DFT results

According to ωB97X-D3(BJ), gaseous Mn(CF3)(CO)4⁺ (doublet, cation of: tetracarbonyl(trifluoromethyl)manganese) (remark: a ground state's spin is unsure) has a min. Hirshfeld spin pop., single carbonyl ligand of -0.02 and a maximum net Hirshfeld spin population (α − β) on one metal-bound CO of 0.04.